PBEsol run on Pb3O4 (red lead) [Pbam, no. 55], As-on-Pb substitution (site 1 of 2), on 1 of 12 sublattice sites (remark: doubtful) finished: net spin magnetic moment per cell = 0.333 μB, maximum site-projected spin moment = 0.058 μB
r²SCAN+rVV10 run on CaFeSbO5 [C2/c, no. 15], neutral Ca vacancy defect, simulation box of 32 atoms finished: net spin magnetic moment per cell = 0.000 μB, maximum site-projected spin moment = 3.787 μB
r²SCAN+rVV10 run on AgAlS2 [P3m1], Ta substituting for Ag, 1 in 9 finished: net spin magnetic moment per cell = 3.976 μB, maximum site-projected spin moment = 1.503 μB
r²SCAN+rVV10 run on Na4TlI5 [Immm], Cd substituting for Na (site 1 of 2), 1 in 12 finished: net spin magnetic moment per cell = 1 μB, maximum site-projected spin moment = 0.466 μB
r2SCAN run on B-type scandium oxide, Pt-on-Sc substitution (site 3 of 3), on 1 of 12 sublattice sites finished: net spin magnetic moment per cell = 1 μB, maximum site-projected spin moment = 0.519 μB
PBEsol run on V5O12 [P1, no. 1], neutral O vacancy defect (site 8 of 12), simulation box of 34 atoms finished: net spin magnetic moment per cell = 3.996 μB, maximum site-projected spin moment = 0.536 μB
PBEsol run on Li2TaNbO6 [Pmm2], neutral O vacancy (next to 2 Li and 2 Nb), 40-atom cell (remark: doubtful: the moment doesn't fit the electron count, so bands are partly filled on this k-mesh) finished: net spin magnetic moment per cell = 1.111 μB, maximum site-projected spin moment = 0.117 μB
BEEF-vdW run on MgMnBi2S4Br2 [C2/m, no. 12], As-on-S substitution (4-fold site), on 1 of 12 sublattice sites (remark: not the ground state) finished: net spin magnetic moment per cell = 14 μB, maximum site-projected spin moment = 4.354 μB
r²SCAN+rVV10 run on MgCd3Hg2S6 [Cm, no. 8], Au-on-Hg substitution (site 1 of 2), on 1 of 6 sublattice sites finished: net spin magnetic moment per cell = 1 μB, maximum site-projected spin moment = 0.228 μB
PBEsol run on Rb3LuP2O8 [P-3m1, no. 164], neutral Rb vacancy defect (7-fold site), simulation box of 42 atoms finished: net spin magnetic moment per cell = 1 μB, maximum site-projected spin moment = 0.099 μB
r²SCAN+rVV10 run on ZnO (zinc oxide), Pt-on-Zn substitution, on 1 of 18 sublattice sites finished: net spin magnetic moment per cell = 2 μB, maximum site-projected spin moment = 1.042 μB
vdW-DF2 run on Cd3S2Se [R3, no. 146], Sb-on-Se substitution (site 2 of 2), on 1 of 4 sublattice sites (remark: doubtful: the moment doesn't fit the electron count, so bands are partly filled on this k-mesh) finished: net spin magnetic moment per cell = 0.751 μB, maximum site-projected spin moment = 0.159 μB
PBEsol run on Li7TaO6 [R3, no. 146], Zn-on-Li substitution (site 2 of 3), on 1 of 14 sublattice sites finished: net spin magnetic moment per cell = 1 μB, maximum site-projected spin moment = 0.099 μB
TM run on Ca2PbI6 [P-31m, no. 162], neutral I vacancy defect, simulation box of 27 atoms finished: net spin magnetic moment per cell = 0.999 μB, maximum site-projected spin moment = 0.253 μB
HSE12s run on LaFeO3 (lanthanum ferrite) [Imma, no. 74], S-on-O substitution (5-fold site), doped with 16.7% sulfur finished: net spin magnetic moment per cell = 10 μB, maximum site-projected spin moment = 4.226 μB
PBEsol run on scheelite scandium vanadate, Cr-on-vanadium substitution, on 1 of 4 sublattice sites finished: net spin magnetic moment per cell = 1 μB, maximum site-projected spin moment = 0.756 μB
PBEsol run on Na2CrF4 [P21/c, no. 14], O-on-F substitution (3-fold site), on 1 of 16 sublattice sites finished: net spin magnetic moment per cell = 15 μB, maximum site-projected spin moment = 3.173 μB
vdW-DF2 run on Ba2Mg2Sb2O [P63/mmc], neutral Ba vacancy (6-fold site), 42-atom cell (remark: doubtful: the moment doesn't fit the electron count, so bands are partly filled on this k-mesh) finished: net spin magnetic moment per cell = 0.862 μB, maximum site-projected spin moment = 0.097 μB
mBJ run on pyrite-type GeN2, Ni-on-N substitution, on 1 of 16 sublattice sites finished: net spin magnetic moment per cell = 1 μB, maximum site-projected spin moment = 0.604 μB
vdW-DF2 run on rock-salt SrO [Fm-3m], Ta substituting for Sr, 1 in 16 (remark: doubtful: the cell isn't fully relaxed) finished: net spin magnetic moment per cell = 2.618 μB, maximum site-projected spin moment = 1.143 μB
r²SCAN+rVV10 run on Co2S25 [P1], close pair finished: net spin magnetic moment per cell = 2.001 μB, maximum site-projected spin moment = 1.886 μB
LDA run on MgZn2WN4 [I-42m, no. 121], Sb-on-Mg substitution, on 1 of 5 sublattice sites finished: net spin magnetic moment per cell = 1 μB, maximum site-projected spin moment = 0.336 μB
r2SCAN run on two-layer pseudowollastonite (CaSiO3) [C2/c], Sc substituting for Ca (site 1 of 2), 1 in 6 finished: net spin magnetic moment per cell = 1 μB, maximum site-projected spin moment = 0.574 μB
MS0 run on Rb3FeO3 [C2/m, no. 12], In-on-Fe substitution, on 1 of 4 sublattice sites finished: net spin magnetic moment per cell = 5 μB, maximum site-projected spin moment = 3.931 μB
TM run on InHS [P-1, no. 2], Sb-on-S substitution, on 1 of 8 sublattice sites finished: net spin magnetic moment per cell = 1 μB, maximum site-projected spin moment = 0.177 μB
r²SCAN+rVV10 run on CN [Pnnm, no. 58], Co-on-C substitution, on 1 of 16 sublattice sites finished: net spin magnetic moment per cell = 1 μB, maximum site-projected spin moment = 0.590 μB
vdW-DF2 run on LiCuAl2Se4 [I-42m, no. 121], neutral Li vacancy defect, simulation box of 32 atoms (remark: doubtful) finished: net spin magnetic moment per cell = 0.330 μB, maximum site-projected spin moment = 0.056 μB
r2SCAN run on RaMg2S3 [Immm, no. 71], Bi-on-S substitution (6-fold site), on 1 of 27 sublattice sites finished: net spin magnetic moment per cell = 1 μB, maximum site-projected spin moment = 0.328 μB
r2SCAN run on InGa2Al4N7 [R3m, no. 160], neutral N vacancy defect (site 4 of 7), simulation box of 42 atoms finished: net spin magnetic moment per cell = 1 μB, maximum site-projected spin moment = 0.072 μB
PBEsol run on AgH2SO5 [P-1, no. 2], neutral H vacancy defect (site 1 of 2), simulation box of 36 atoms finished: net spin magnetic moment per cell = 0.997 μB, maximum site-projected spin moment = 0.424 μB
SOGGA run on Rb2Cu2STe [Amm2], N substituting for S, 1 in 6 finished: net spin magnetic moment per cell = 0.999 μB, maximum site-projected spin moment = 0.396 μB
r2SCAN run on Ac2SnAt2, As-on-Sn substitution in a sheet, on 1 of 7 sublattice sites (remark: doubtful: the k-mesh, or the interpolation on it, may be too coarse) finished: net spin magnetic moment per cell = 0.494 μB, maximum site-projected spin moment = 0.014 μB